Simulation summary

[B3LYP-D4/C-PCM with 12 explicit outer waters] [Pb(H2O)5]²⁺ dissolved in water, square pyramidal, singlet: average lead–water bond length = 2.588 Å, count of donated hydrogen bonds to outer-sphere water = 10, number of H-bonds accepted by the solute from the outer waters = 4